Compound & Space group & Case & Functional & Remark & Result \\
\hline
alpha-Al$_{2}$O$_{3}$ & - & scandium incorporated on the aluminum sublattice ($\mathrm{Sc_{Al}}$), charge -1, spin 1/2, about C1 symmetry, nucleus: Sc with 6 O at 2.04 to 2.19 Å, part of the defect and with the most spin & HSE06 & not checked against measurements & e²qQ/h of ⁴⁵Sc 10.3 MHz; asymmetry parameter η 0.33 \\
monoclinic HfO$_{2}$ & P2$_{1}$/c & scandium incorporated on the hafnium sublattice next to scandium incorporated on the hafnium sublattice ($\mathrm{Sc_{Hf}}$–$\mathrm{Sc_{Hf}}$), charge -1, spin 1/2, about C1 symmetry, nucleus: Sc with 7 O at 2.06 to 2.26 Å, part of the defect, 2.14 Å from the atom with the most spin & r2SCAN on HSE06 geometries & not checked against measurements; this charge is never the stable one & e²qQ/h of ⁴⁵Sc -4.27 MHz \\
monoclinic ZrO$_{2}$ & - & scandium incorporated on the zirconium sublattice next to hydrogen in an interstitial position ($\mathrm{Sc_{Zr}}$–$\mathrm{H_{i}}$), charge +1, spin 1/2, about C1 symmetry, nucleus: Sc with 7 O at 2.11 to 2.27 Å and 1 H at 2.28 Å, part of the defect, 2.27 Å from the atom with the most spin & PBEsol on HSE06 geometries & not checked against measurements; a lower, rearranged state exists & e²qQ/h of ⁴⁵Sc 9.25 MHz \\
zircon-type HfSiO$_{4}$ & - & scandium incorporated on the hafnium sublattice ($\mathrm{Sc_{Hf}}$), charge 0, spin 1/2, about C1 symmetry, nucleus: Sc with 8 O at 2.08 to 2.71 Å, part of the defect, 2.71 Å from the atom with the most spin & PBEsol on HSE06 geometries & not checked against measurements; a lower, rearranged state exists & e²qQ/h of ⁴⁵Sc -18.5 MHz \\
wurtzite AlN & P6$_{3}$mc & scandium incorporated on the aluminum sublattice next to a nitrogen vacancy ($\mathrm{Sc_{Al}}$–$\mathrm{V_{N}}$), charge -1, spin 1, about Cs symmetry, nucleus: Sc with 3 N at 2.11 to 2.16 Å, part of the defect and with the most spin & PBEsol on HSE06 geometries & not checked against measurements & e²qQ/h of ⁴⁵Sc 11.6 MHz \\
4H-SiC & P6$_{3}$mc & scandium incorporated on the silicon sublattice next to oxygen in an interstitial position ($\mathrm{Sc_{Si}}$–$\mathrm{O_{i}}$), 4H polytype, charge +1, spin 1, on the quasi-cubic site of Si, about C1 symmetry, nucleus: Sc with 1 O at 2.03 Å and 5 C at 2.08 to 2.63 Å, part of the defect, 2.48 Å from the atom with the most spin & r2SCAN on HSE06 geometries & not checked against measurements; the ground state is unsure & e²qQ/h of ⁴⁵Sc 30.3 MHz \\
B1 MgO & - & aluminum incorporated on the magnesium sublattice next to scandium incorporated on the magnesium sublattice ($\mathrm{Al_{Mg}}$–$\mathrm{Sc_{Mg}}$), charge +1, spin 1/2, about C2v symmetry, nucleus: Sc with 6 O at 2.13 to 2.20 Å, part of the defect and with the most spin & HSE06 & not checked against measurements & e²qQ/h of ⁴⁵Sc 6.82 MHz; asymmetry parameter η 0.63 \\
HfZrO$_{4}$ & Pc & scandium incorporated on the hafnium sublattice next to an oxygen vacancy ($\mathrm{Sc_{Hf}}$–$\mathrm{V_{O}}$), polar orthorhombic phase, Hf and Zr in alternate (001) planes, charge +2, spin 1/2, on the O site with 2 Hf and 1 Zr at a mean 2.11 Å, about C1 symmetry, nucleus: Sc with 6 O at 2.05 to 2.24 Å, part of the defect, 2.24 Å from the atom with the most spin & r2SCAN on HSE06 geometries & not checked against measurements; the sign means little, as η is near 1 & e²qQ/h of ⁴⁵Sc -32.1 MHz \\
wurtzite GaN & P63mc & Ca on Ga's site next to Sc on Ga's site, charge +1, spin 1, about Cs symmetry, nucleus: Sc with 4 N at 2.02 to 2.08 Å, part of the defect, 4.84 Å from the atom with the most spin & PBEsol on HSE06 geometries & not checked against measurements & e²qQ/h of ⁴⁵Sc 7.76 MHz \\